DFT results

* diamond cubic Si, V_Si–C_Si, net magnetization 1 μB (q = +1), 0 μB (q = 0): HISS (remark: the spin is unsure; may be a broken-symmetry spin state; this method missed its lab check) E(+/0) - E_VBM 0.34 eV, E_CBM - E(+/0) 1.08 eV
* Ru interstitial in hydrogenated amorphous silicon (a-Si:H, 10 at.% H), lowest-energy site per supercell, averaged over supercells: HSE06 on r²SCAN geometries (remark: not checked against measurements; a learned potential made the glass; an electronic state is unsure; charge or spin leaves the guest in some cells; inside a band) E(2+/+) - E_VBM -0.05 eV
* sinoite (Si2ON2), point defect P_i: DD-RSH-CAM (remark: a lower state may be missing; the host's gap may be too wide; this method missed its lab check) E(3+/2+) - E_VBM 1.68 eV, E_CBM - E(3+/2+) 6.42 eV, E(2+/+) - E_VBM 2.63 eV, E_CBM - E(2+/+) 5.48 eV, E(+/0) - E_VBM 3.65 eV, E_CBM - E(+/0) 4.46 eV
* cubic Y2O3 in Ia-3, F on O's site next to N on O's site, in its lowest form at each charge: r2SCAN (remark: its two charges lie on unlike sites or axes; not checked against measurements) E(+/0) - E_VBM 1.40 eV, pressure coefficient of the (+1/0) transition level relative to the valence band maximum -1 meV/GPa, pressure coefficient of EC − ε(+1/0) 28 meV/GPa
* rutile MgF2 in No. 136, point defect Si_i: r²SCAN with HSE06 band edges (remark: a lower state may be missing; the host's gap may be too narrow) E(+/0) - E_VBM 6.96 eV, E_CBM - E(+/0) 2.50 eV, E(0/-) - E_VBM 7.90 eV, E_CBM - E(0/-) 1.57 eV, E(-/2-) - E_VBM 8.93 eV, E_CBM - E(-/2-) 0.53 eV
* sphalerite ZnTe, point defect Ti_Zn: G₀W₀@r²SCAN + r²SCAN+rVV10 relaxation energies (remark: spin-orbit coupling matters here, and is left out; less sure for a partly filled d or f shell; a charge may not be stable; not converged with the cell's size; not checked against measurements) E(2+/+) - E_VBM 0.47 eV
* cubic diamond (C), point defect Sb_C, global-minimum configuration found for each charge state: DD-r²SCAN E(+/0) - E_VBM 5.33 eV, pressure coefficient of the (+1/0) transition level relative to the valence band maximum 5 meV/GPa, pressure coefficient of EC − ε(+1/0) 1 meV/GPa
* orthorhombic HfZrO4 in No. 65, point defect B_i: HSE06 (remark: a lower state may be missing; the host's gap may be too narrow; this method missed its lab check) E(3+/3-) - E_VBM 4.62 eV, E_CBM - E(3+/3-) 0.69 eV